Task: estimate the r2SCAN+rVV10 result for the etch step F2(g) → F (on the site's neighbour Si) + F (on the site's own Si), with the surface's Si-Si parted (the first reaction of F2 near the Si-Si back bond of (*Si)(*SiF)2SiF) on Si(110), with one F on each top Si atom (1.25 nm² cell) (remark: its k-points omit Γ, so the gap may be too wide).
Answer: energy of the highest occupied state of the initial slab, referenced to vacuum -7.02 eV and vacuum-aligned LUMO level of the starting slab -5.02 eV

Task: estimate the r2SCAN meta-GGA result for polar orthorhombic Hf$_{0.5}$Zr$_{0.5}$O$_{2}$ (space group Pca2₁) (uniform switching through the tetragonal structure, (101) film, ε$_{biax}$ = 0%, one quasirandom Hf$_{16}$Zr$_{16}$O$_{64}$ cell) (remark: the same calculation in r2SCAN+rVV10 missed its lab check; real films switch at far lower fields).
Answer: homogeneous-switching coercive field from the path's steepest slope, forward 14.4 MV/cm and theoretical intrinsic coercivity from the steepest slope of the polarization-reversal path, backward 15.0 MV/cm

Task: estimate the r2SCAN+rVV10 result for the reaction Si-H + NH3 → Si-NH2 + H2 of one molecule with one Si-H bond in a-Si:H with 10 at.% H (H$_{12}$Si$_{108}$ model) (one typical site, bond length 1.5 Å, first shell of attacked Si: H 1.50 Å, Si 2.33 Å, Si 2.35 Å, Si 2.48 Å, first shell of leaving H: 1 Si) (remark: this method missed its lab check on reaction energies; a learned potential made the glass; some cells of the glass have a lower form).
Answer: reaction energy (relative to the gas-phase molecule and pristine glass, by-product in the gas phase, negative if exothermic) -0.09 eV

Q: What does DD-PBE0 on HSE06 geometries give for a vacancy of Ga next to interstitial H in zinc-blende GaP (F-43m) (charge -1, spin 1/2, about Cs symmetry, nucleus: P with 3 Ga at 2.35 to 2.36 Å, with the most spin)?
A: The N↑ − N↓ in the atom's Voronoi cell is 0.521 electrons.

Task: estimate the LAK on r2SCAN geometries result for an O atom (bonded to 3 In; 2.55 Å from the defect) at an O vacancy holding one H (charge -1; as H on metal; the missing O was bonded to 1 In and 2 Ga; nearest metals Ga at 1.6 Å, Ga at 1.6 Å, In at 2.3 Å, In at 3.4 Å and Ga at 3.6 Å) in amorphous In-Ga-O with In:Ga = 1:1 (remark: such values missed their lab check; a learned potential made the glass; metals trap two of the electrons, and in HSE06 such forms are almost never as stable as charge +1).
Answer: ¹⁷O quadrupole coupling C_Q (eQV_zz/h) 3.22 MHz

Task: estimate the r2SCAN on HSE06 geometries result for Sc on Si's site in Si2N2O (Cmc21) (charge 0, spin 1/2, about C1 symmetry, nucleus: N with 3 Si at 1.72 to 1.73 Å, 2.76 Å from the atom with the most spin) (remark: in a test radical the isotropic part was over 25% off the all-electron value).
Answer: a$_{iso}$(¹⁴N) 2.46 MHz and ¹⁴N anisotropic hyperfine constant b (A∥ = a + 2b) 2.99 MHz

Task: estimate the PBEsol on r2SCAN geometries result for a Be$_\text{Ta}$ center in TaC (Fm$\bar{3}$m) (Δμ$_{i}$ ≤ 0 and vacancy E$_{f}$ ≥ 0 as the only bounds on the rich limits, no limits from other compounds) (remark: not checked against measurements).
Answer: Be impurity formation energy in the Ta-rich limit, referenced to bulk Be 2.11 eV and Be impurity formation energy in the C-rich limit, referenced to bulk Be 1.68 eV

Q: What does transition-state theory with Eckart tunneling on r2SCAN-D4//ωB97X-D3(BJ) give for the gas-phase reaction MoCp2 + Si(NH2)(OSiH3)3 → MoH(NHSi(OSiH3)3)Cp2 (second reactant: a molecular model of an amino group on oxide; surface modeled: silicon oxynitride) (remark: not checked against measurements; needs a change of spin, so may be far slower; another path, which needs no crossing of spins, may set the rate)?
A: The log10 of the high-pressure-limit rate constant (cm³ molecule⁻¹ s⁻¹) for the singlet pathway at 100 °C is -21.2, the log10 of the high-pressure-limit rate constant (cm³ molecule⁻¹ s⁻¹) for the singlet pathway at 200 °C is -20.6, the log10 of the high-pressure-limit rate constant (cm³ molecule⁻¹ s⁻¹) for the singlet pathway at 300 °C is -20.1 and the log10 of the high-pressure-limit rate constant (cm³ molecule⁻¹ s⁻¹) for the singlet pathway at 400 °C is -19.7.

Task: estimate the r2SCAN molecular dynamics result for the recoil ejection of GeH from the surface of Si0.5Ge0.5(100)-(2×1), with one H on each dimer atom (kick 50° from the outward normal at a random open azimuth to the group GeH as a whole, which has 2 Ge-Ge and 1 Ge-Si bonds to the surface and whose Ge lies 1.45 Å below the highest atom, 1.22 nm² cell at 0 K, one trajectory after a recoil of 9.039 eV).
Answer: restoring force on GeH at 18.22 fs 1.50 eV/Å, restoring force on GeH at 35.04 fs 1.98 eV/Å, restoring force on GeH at 57.9 fs 1.37 eV/Å, restoring force on GeH at 86.99 fs 0.53 eV/Å, restoring force on GeH at 119.75 fs 0.59 eV/Å and restoring force on GeH at 160.01 fs 0.43 eV/Å

Q: What does r2SCAN molecular dynamics give for one impact of a neutral 25 eV Ar atom on pristine TiN(100) (normal incidence, aimed 0.1 Å from the highest Ti atom, along a line passing 0.10 Å from Ti 0.2 Å below the top and 0.10 Å from N 2.2 Å below the top, slab at 0 K, depths measured down from the host's highest atom, negative above it) (remark: one trajectory, not a mean)?
A: The potential energy change at 172 fs is 8.60 eV and the potential energy change at 214 fs is 10.04 eV.

Task: estimate the r2SCAN ΔSCF on r2SCAN+rVV10 geometries result for an S atom (bonded to O and Si of the surface) of reacted atomic S (turned into HOS (with OH from the slab, on Si)) on (0001)-oriented crystalline SiO$_{2}$ (α-quartz) with 9.7 geminal surface hydroxyls per nm² (adsorbed at an areal density of 0.70/nm²) (remark: not checked against measurements; other products may be lower).
Answer: sulfur 2p3/2 core-electron binding energy shift (ΔCEBE) from S bonded to 2 H in gaseous H$_{2}$S -0.66 eV, S 2p3/2 CLS in the initial-state approximation, relative to S bonded to 2 H in an isolated H$_{2}$S molecule 1.05 eV and S 2p3/2 BE shift due to final-state effects, referenced to S with 2 bonded H neighbors in H$_{2}$S vapor -1.71 eV

Task: estimate the HSE06 on r2SCAN geometries result for an O atom (bonded to 2 In and 1 Ga; 2.51 Å from the defect) at interstitial H (charge -1; as H on metal; nearest metals In at 1.8 Å, Ga at 2.3 Å, In at 2.9 Å, In at 2.9 Å and In at 3.7 Å) in a-InGaZnO (In:Ga:Zn = 10:1:1) (remark: such values missed their lab check; a learned potential made the glass; usually not the lowest form at this charge).
Answer: ¹⁷O quadrupole coupling C_Q (eQV_zz/h) 5.32 MHz

Task: estimate the HISS result for In on Ge's site next to a vacancy of Ge in diamond-cubic Ge (Fd-3m) (net spin 1 μB at charge 0 and 0 μB at charge -1) (remark: it has rearranged away from the named sites; the spin is unsure; from an extrapolated curve; such barriers missed their lab check, and real ones can be far lower).
Answer: classical hole capture barrier at charge -1 from the configuration coordinate diagram 0.60 eV

Q: What does rev-vdW-DF2 give for the band of the antisymmetric Mo-O stretch of O bonded to three Mo and Si (the lower in wavenumber of 2 such; one mode per cell) at the reacting site after the step SiMe3(NMe2) → SiMe3* + NMe2* on Mo(110)-(2×1)-O with O in threefold hollows at half-monolayer coverage (1.1 nm² per periodic cell) (remark: the product may have lower forms)?
A: The d$_{avg}$ of the bonds involved in the stretching mode is 2.244 angstrom.

Q: What does HSE06 hybrid DFT give for a Li$_\text{Ga}$-Sc$_\text{Ga}$ pair in wurtzite GaN (charge -1, spin 1/2, about C1 symmetry, nucleus: Ga with 4 N at 1.92 to 1.95 Å, 1.95 Å from the atom with the most spin)?
A: The nuclear quadrupole coupling constant (NQCC) of gallium-69 is 14.2 MHz, the asymmetry parameter η is 0.66, the N↑ − N↓ in the atom's Voronoi cell is -0.004 electrons, the spin-up minus spin-down s occupation in the atom's PAW sphere is -0.005 electrons, the p-projected spin magnetization within the atom's PAW sphere is -0.010 electrons and the N$_{d}$↑ − N$_{d}$↓ in the atom's PAW sphere is 0.010 electrons.

Task: estimate the rev-vdW-DF2//r2SCAN+rVV10 result for the reaction O-H* + AlCl3 → O-AlCl2* + HCl (first ligand exchange) on hydroxylated monoclinic HfO$_{2}$($\bar{1}$11), with 2.3 terminal OH, 2.3 bridging OH and 2.3 H$_{2}$O per nm² (A$_{cell}$ = 1.31 nm²) (remark: r2SCAN+rVV10 missed its lab check on barriers; other bonds change too).
Answer: activation energy E$_{a}$ measured from the adsorbed state 0.65 eV, E$_{TS}$ relative to the separated reactants -1.95 eV, E$_{a}$,rev (from adsorbed products) 0.46 eV and effective activation barrier E$_{eff}$ (maximum height of any state above any preceding state, desorption included) 0.82 eV

Q: What does RPBE give for gold cluster (n = 2) on a bare NiAl(110) substrate (unreacted with the surface) (remark: the same calculation in r2SCAN+rVV10 missed its lab check)?
A: The relative energy of the upright or heaped isomer with respect to the flat-lying isomer is 1.03 eV.

Task: estimate the DD-PBE0 on HSE06 geometries result for an Al$_\text{Y}$ center in cubic Y$_{2}$O$_{3}$ (Ia$\bar{3}$) (charge +1, spin 1/2, on the Y site with 6 O at a mean 2.28 Å, about C1 symmetry, nucleus: Y with 6 O at 2.21 to 2.35 Å, 2.32 Å from the atom with the most spin) (remark: the isotropic part lacks core polarization).
Answer: A$_{iso}$(⁸⁹Y) 5.97 MHz and anisotropic ⁸⁹Y hyperfine parameter b (A∥ = a + 2b) -0.13 MHz

Q: What does r2SCAN meta-GGA give for In on Bi's site in Aurivillius-phase SrBi2Ta2O9 (Cmc21)?
A: The nearest-neighbour In–O distance, charge state 0 is 2.14 angstrom, the off-center displacement of In (charge state 0) is 0.26 angstrom, the nearest-neighbour In–O distance, charge state -2 is 2.46 angstrom and the off-center displacement of In (charge state -2) is 0.31 angstrom.

Q: What does r2SCAN+rVV10 give for Mn substituting for Al at the coincidence interface of Al3Sc(111) with two sheets of graphene (one solute atom per 0.87 nm², matched at 3:16 surface cells, rotated by 30°, graphene strained by 1.8% and 1.8%) (remark: not checked against measurements; an idealized interface, with no sites tried inside the graphene)?
A: The free-surface segregation energy (substitutional, bulk Al$_{3}$Sc reference, solute on the Al$_{3}$Sc fracture face, negative = binding) is 0.26 eV.

Q: What does harmonic transition-state theory on rev-vdW-DF2 give for H loss from SiH$_{3}$I* to give SiH$_{2}$I* and H* on the Si-terminated (210) facet of HfSi (axis convention b < c < a) (remark: this method missed its lab check on barriers; the barrier may be far too high, as the path may not begin at the reactant's lowest pose; it probably has a faster way to split)?
A: The log10 of the rate constant of the forward reaction in s⁻¹ at 200 °C is 8.6, the log10 of the rate constant of the forward reaction in s⁻¹ at 300 °C is 9.5, the log10 of the rate constant of the forward reaction in s⁻¹ at 400 °C is 10.0, the log10 of the reverse rate constant in s⁻¹ at 300 °C, per site at unit coverages is 9.4 and the log₁₀ of the surface reaction probability per collision from the gas phase at 300 °C is 0.0.

Task: estimate the GGA-PBEsol result for BaTiO$_{3}$ (perovskite, 8 f.u.) with 1 Sc-for-Ti and 1 Nb-for-Ti substitutions (minimum-energy arrangement among those tried, cell and ions relaxed to zero stress, Cm, pseudocubic directions a ≤ b ≤ c, single-domain state, fixed cell, 0 K) (remark: the same calculation in r2SCAN+rVV10 missed its lab check; seems to include a switch that may be irreversible; the cell is polar, so this may be a frozen ferroelectric's response).
Answer: large-signal ε$_{r}$ (E ∥ b, ±1 MV/cm) 146, P$_{ind}$ along b (E = 1 MV/cm, stiffer sense) 5.31 μC/cm², charged energy density for a b-axis field of 1 MV/cm with the dielectrically stiffer polarity 2.42 J/cm³, induced polarization ΔP at E = 1 MV/cm in the more polarizable sense of b 20.35 μC/cm² and ESD at 1 MV/cm along b (softer bias polarity) 7.31 J/cm³

Q: What does GGA-PBEsol give for the open step along [11-2] on the (111) surface of CoSi2 (fluorite structure, unreconstructed, terrace ending in a whole Si-Co-Si layer, one layer high, from the vicinal (597) surface with terraces 13.2 Å wide, second lowest-energy edge termination in PBEsol at midway chemical potentials, whose least coordinated atom is Si with 5 neighbours, stoichiometric, for the Si atom with 9 neighbours within 2.76 Å)?
A: The outward relaxation perpendicular to the vicinal surface relative to the bulk-terminated position is -0.04 angstrom and the average bond length change relative to bulk is -1.0 %.

Task: estimate the rev-vdW-DF2 result for substitutional W at the Nb site 3.3 Å below the Si-terminated NbSi$_{2}$(10$\bar{1}$2) surface.
Answer: shortest W–Nb distance 3.22 angstrom

Task: estimate the LAK on r2SCAN geometries result for a Zn atom (bonded to 4 O; 2.74 Å from the defect) at an O vacancy holding one H (charge -1; as H on metal; the missing O was bonded to 1 In, 2 Ga and 1 Zn; nearest metals In at 1.6 Å, Ga at 2.0 Å, Ga at 2.1 Å, Zn at 2.7 Å and Ga at 3.5 Å) in a-InGaZnO (In:Ga:Zn = 2:3:1) (remark: such values missed their lab check; a learned potential made the glass; it may ionize in a larger cell; metals trap two of the electrons, and in HSE06 such forms are almost never as stable as charge +1).
Answer: ⁶⁷Zn C_Q 48.1 MHz

Task: estimate the RPBE on r2SCAN geometries result for vacancy-mediated cobalt diffusion in NiSi$_{2}$ (Fm$\bar{3}$m) (starting pair Co_Si–V_Si, lowest pair with Co at Ni's site, elemental or spontaneous-vacancy rich limits, no competing compounds) (remark: the same calculation in r2SCAN missed its lab check; an upper bound; diffusion in real samples may be far faster).
Answer: diffusion activation energy at the equilibrium vacancy concentration under Ni-rich conditions 1.55 eV and diffusion activation energy at the equilibrium vacancy concentration under Si-rich conditions 2.02 eV

Q: What does r2SCAN meta-GGA give for an O atom (bonded to 1 In and 3 Zn; to 1 In and 2 Zn without the defect; 2.72 Å from the defect) at an O vacancy (charge 0; the missing O was bonded to 4 Zn; nearest metals Zn at 1.2 Å, Zn at 1.5 Å, Zn at 2.6 Å, Zn at 3.0 Å and Zn at 3.0 Å) in amorphous In-Zn-O with In:Zn = 1:3 (remark: not checked against measurements; a learned potential made the glass; it may ionize in a larger cell; includes a lasting rearrangement of the glass; with the core hole its sign may differ)?
A: The O 1s XPS binding energy shift (initial-state approximation) referenced to the mean of all O sites in the defect-free film is 0.33 eV and the O 1s binding energy shift in the initial-state approximation, relative to the same atom without the defect is 0.48 eV.

Q: What does r2SCAN meta-GGA give for interstitial chromium (Cr$_\text{i}$) diffusion in MoSi$_{2}$ (I4/mmm) (remark: not checked against measurements; may not be converged with the cell's size)?
A: The formation energy of the highest transition state for Cr migration, referenced to bulk Cr is 7.13 eV.

Q: What does HSE06 on r2SCAN geometries give for an O atom (bonded to 3 In and 1 Ga; 2.41 Å from the defect) at an O vacancy (charge 0; the missing O was bonded to 3 In and 1 Ga; nearest metals Ga at 1.6 Å, In at 2.0 Å, In at 2.6 Å, In at 2.6 Å and In at 3.6 Å) in a-InGaZnO (In:Ga:Zn = 3:2:1) (remark: such values missed their lab check; a learned potential made the glass)?
A: The ¹⁷O quadrupole coupling C_Q (eQV_zz/h) is -3.65 MHz.

Q: What does ωB97X-D3(BJ) give for the transition state of the gas-phase ligand exchange Rh(Me-amd)(CO)2 + GeH4 → RhH(CO)2 + GeH3N(C(CH3)(NCH3))(CH3) (singlet path; Me-amd: N,N'-dimethylacetamidinate)?
A: The breaking Rh–N bond length is 2.05 angstrom, the Mayer bond order (MBO) of the Rh–N bond being broken is 0.52, the breaking Ge–H bond length is 1.62 angstrom, the Mayer bond order (MBO) of the Ge–H bond being broken is 0.60, the forming Rh–H bond length is 1.77 angstrom and the Mayer bond order (MBO) of the Rh–H bond being formed is 0.36.

Task: estimate the rev-vdW-DF2//r2SCAN+rVV10 result for the removal of one surface atom as NH3(g) on F-covered AlN(0001) having three F atoms for each four uppermost Al, at an adsorbed HF coverage of 4.0 nm⁻² (1.00 nm² slab cell) (remark: not checked against measurements; a rebuilt layer, which a real surface needn't reach; an upper bound; the polar slab has an unscreened field).
Answer: lowest removal energy found among the sites, with any ligands supplied by the surface 2.52 eV

Q: What does r2SCAN on r2SCAN+rVV10 geometries give for an O atom (in C4H10O2Sb; bonded to C and Sb; one of 2 alike) of the adsorbed product of the step N-H* + Sb(OEt)3 → N-Sb(OEt)2* + EtOH on β-Si$_{3}$N$_{4}$ (0001) facet functionalized with NH$_{2}$ at 6.0/nm² and NH at 6.0/nm² (adsorbed at an areal density of 0.67/nm²) (remark: the product may have lower forms)?
A: The O Bader charge (ground state) is -1.19 e and the max–min spread in initial-state O 1s chemical shifts among like atoms is 0.08 eV.